DFT results

Within DFT (r2SCAN), the Hf_Ti defect in cubic TiTaCr4 (space group F-43m, No. 216) (1/4 substitution) is found to have a substitutional energy of 0.2 eV.
Nb substituting for W in WMoSe2Te2 (space group P-3m1) (1 in 6) was studied in mBEEF (remark: doubtful), where its net magnetic moment of the simulation cell (spin only) equals 0.267 μ_B and its max. atomic spin moment m_s equals 0.062 μ_B.
Within r²SCAN50, the Cs_K defect in tetragonal KBrF4 (space group I4/mcm, No. 140) (1/4 substitution) is found to have a computed largest energy gap near the Fermi level of 8.621 eV and a computed ε(lowest unoccupied) − ε(highest occupied) of 8.621 eV.
Within HSEsol, the (100) tetragonal RbNaSe surface (space group P4/nmm, No. 129) (4.8 Å slab) is found to have an electron affinity (EA) of 1.0 eV.
AgCd2GaO4 (space group I-42m) was studied in hybrid DFT (HSE06) (remark: doubtful: it includes the strain energy of another functional's geometry), where its formation energy per atom equals -1.1 eV atom⁻¹.
The neutral H_i defect in monoclinic PtAu3 (space group C2/m, No. 12) (32 atoms/cell) was studied in hybrid DFT (HSE06), where its DOS near E_F (about ±0.4 eV) equals 0.202 states/eV per atom.
Ga substituting for Zn (next to 12 Zn) in VZn7 (space group Fm-3m) (1 in 28) was studied in DFT (r2SCAN) (remark: doubtful), where its DOS near E_F (about ±0.4 eV) equals 0.355 states/eV per atom, its spin polarization ratio near the Fermi energy equals -19.78 %, its net magnetic moment of the simulation cell (spin only) equals 2.923 μ_B and its max. atomic spin moment m_s equals 2.037 μ_B.
tetragonal LuCu2O4 (space group I41/a, No. 88) was studied in BEEF-vdW, where its magnetic moment equals 0.1 μ_B/atom.
The Mo_Cr defect in cubic CrCo7 (space group Fm-3m, No. 225) (1/4 substitution) was studied in r²SCAN+rVV10, where its DOS near E_F (about ±0.4 eV) equals 0.866 states/eV per atom, its spin polarization ratio near the Fermi energy equals -12.40 %, its net magnetic moment of the simulation cell (spin only) equals 54.44 μ_B and its max. atomic spin moment m_s equals 2.402 μ_B.
Within hybrid DFT (HSE06), the (110) tetragonal WFePt2 surface (space group P4/mmm, No. 123) (3.8 Å slab) (remark: doubtful: it includes the strain energy of another functional's geometry) is found to have a specific surface energy of 2.5 J/m2.
A K dopant on a Rb site in Rb2LiAlH6 (space group Fm-3m, cubic) (1 out of 8) was studied in DFT (LDA), where its computed largest energy gap near the Fermi level equals 2.164 eV and its computed ε(lowest unoccupied) − ε(highest occupied) equals 2.164 eV.
Within DFT-PBEsol, a (11-20) thin film of Pt7Ni2 (roughly 7 Å in thickness, a {211} face of the cubic parent, outermost platinum substituted with gold) is found to have a magnetic moment of 0.3 μ_B/atom.
Within hybrid DFT (HSE06), the (11-20) surface of Au3Sb2 (space group P-3m1) (9.9 Å film) is found to have an E_vac − E_F of 4.5 eV.
Within r²SCAN+D3(BJ), a freestanding sheet of monoclinic Mo3S2Se3Te (space group Cm, No. 8) (2-layer) is found to have a direction-averaged hole mass m_h (harmonic mean) of 1.773 m_e.
Within DFT (r2SCAN), the neutral V_Ge defect in trigonal Pd6Ge2S (space group P31m, No. 157) (27 atoms/cell) is found to have a mean outward displacement of first-shell atoms from the defect site of 0.020 angstrom and a maximum displacement of a host atom from its unrelaxed position of 0.390 angstrom.
Within TASK, ZnCr2SnO6 (space group R3) is found to have a max. atomic spin moment m_s of 3.080 μ_B.